First-principles data

LaHf2Pd9 (P4/mmm, tetragonal), substitutional Ti impurity at the Hf site, sublattice concentration 1/4 by r²SCAN -> substitution energy 1.02 eV
SrPdIn4 (Cmcm) by PET-OMat-S (machine-learned potential) -> bulk modulus 49 GPa
Zr2MoO6 (C2/m, monoclinic) by PBEsol+DMFT -> largest lasting moment of a d shell in the paramagnet 1.743 μB, largest instantaneous moment of a d shell 2.164 μB
Mg3Hf2TiN6, (100) surface slab, ≈13-Å-thick layer, indices in the ordered crystal's lattice basis by PBEsol+DMFT -> largest lasting moment of a d shell in the paramagnet 0.040 μB, largest instantaneous moment of a d shell 1.310 μB
LaPd2Sn2 (C2/m, monoclinic), (010) surface plane, 13.6-Å-thick slab by v2-sregTM -> work function 4.01 eV
Mg3TiTa3N8 (R-3m, rhombohedral), neutral antisite Ta on the Mg sublattice, 30-atom supercell by vdW-DF2 (remark: doubtful: the average over energy may be far from the value at the Fermi level itself, and can even change the other way) -> density of states within about 0.4 eV of the Fermi level 0.227 states/eV per atom
Lu2MoO6 (I-42m), (101) surface, 11.6 Å film by HSE06 -> mean distance to the nearest neighbour 1.930 Å, distance between the film's outermost nuclei 10.41 Å, shortest distance between two atoms 1.683 Å
Ga2AlN3 (C2221, orthorhombic), (110) surface plane, 12.7-Å-thick slab by r²SCAN -> surface energy 3.69 J/m2
HfMnPd14 (P4/mmm, tetragonal), neutral Pd-site vacancy (site 2 of 5), 32-site supercell, all Δμ = 0 relative to the elemental phases by PBEsol -> formation energy 1.31 eV
MgPb6S7 (C2/m, monoclinic), (001) surface plane, 9.1-Å-thick slab by HSE06 -> electron affinity 3.04 eV
Bi2S2Se (R-3m, rhombohedral) by rVV10 -> calculated band gap 0.54 eV
Cs4RbKSb2 (P-6m2), neutral K-on-Rb antisite, 32-atom cell, from the pure elements by HSE06 (remark: doubtful: it includes the strain energy of another functional's geometry) -> formation energy -0.11 eV
InGaNAs (P3m1), (11-20) surface, 3.8 Å film by PBEsol -> surface energy 0.50 J/m2
Ti4RuCoCu2 (P4mm, tetragonal) by PBEsol -> volume 13.7 Å³/atom
HfMn6Sn6 (P6/mmm), (10-11) surface, 8.2 Å film by r²SCAN -> density of states within about 0.2 eV of the Fermi level 0.535 states/eV per atom, spin polarisation near the Fermi level -29.32 %, largest spin moment on one atom 4.098 μB
NdAgSn (P63mc), (11-20) surface, 4.7 Å film by PBEsol -> calculated band gap 0.00 eV
Ir4In3Sn3 (P2/m, monoclinic) by r²SCAN -> mean distance from In to its 6 nearest neighbours 2.809 Å
rock-salt gallium nitride, (110) surface plane, 7.5-Å-thick slab by PBEsol -> work function 4.74 eV [measured: GaN (P63mc): work function = 4.1 eV]
LiBeSb (Cmc21), Mg substituting for Li, 1 in 8 by r²SCAN -> lattice constant a 4.190 Å, lattice constant b 7.325 Å, lattice constant c 6.754 Å, mean distance from the doped site to its 14 nearest neighbours 3.051 Å, change in volume per atom 2.060 %
MnN4H8Cl2 (bis(hydrazine)manganese(II) chloride) (C2/m, monoclinic), neutral antisite Mn on the Cl sublattice, 30-atom supercell by DD-r2SCANH (remark: doubtful) -> calculated widest gap near the Fermi level 1.899 eV
Ti3MoSi4 (Cmc21), (110) surface, 11.7 Å film by MACE-MPA-0 (machine-learned potential) -> surface energy 2.14 J/m2
SrPtZn, (10-10) surface slab, ca. 12 Å thick, in the ordered crystal's own setting, outermost Sr sites occupied by La by PBEsol -> mean distance to the nearest neighbour 2.742 Å, height between the outermost atoms 11.30 Å, distance from a replaced site to the nearest atom of the rest of the film 2.803 Å
Al2GeO5 (Pnnm, orthorhombic) by r²SCAN -> onset of strong absorption (10 per μm) 6.176 eV, reflectance at 589 nm 6.672 %, refractive index at 589 nm 1.696, extinction coefficient at 589 nm 0.000, refractive index at 193 nm 1.966
MnTiVS4 (Cm) by PBEsol (remark: without LO-TO splitting) -> highest zone-center phonon 450 cm-1
stannite-type Cu2HgSnTe4, substitutional Ru impurity at the Sn site, sublattice concentration 1/4 by r²SCAN -> net spin moment of the cell 0.000 μB, largest spin moment on one atom 0.000 μB
Al4N3P (P3m1, trigonal), neutral Al-site vacancy (site 3 of 4), 32-atom supercell by r²SCAN -> density of states within about 0.4 eV of the Fermi level 0.196 states/eV per atom
ZrGaAl2 (I4/mmm, tetragonal), neutral antisite Ga on the Al sublattice, 36-atom supercell by PBEsol -> density of states within about 0.4 eV of the Fermi level 0.328 states/eV per atom
MnCoAlB2 (Amm2), (010) surface, 7.2 Å film by HSEsol -> calculated band gap 0.00 eV
ZrNi4In (F-43m, cubic) by PBEsol -> density of states within about 0.4 eV of the Fermi level 0.833 states/eV per atom
TiV2 (I4/mmm), (110) surface, 10.7 Å film by r²SCAN -> density of states within about 0.2 eV of the Fermi level 1.507 states/eV per atom
Co2Cu5 (R-3m, rhombohedral), (11-20) surface plane, 3.7-Å-thick slab by MACE-MPA-0 (machine-learned potential) -> surface energy 1.82 J/m2
CuAuO2 (I4122, tetragonal), substitutional Cd impurity at the Au site, sublattice concentration 1/8 by LDA -> density of states within about 0.4 eV of the Fermi level 0.451 states/eV per atom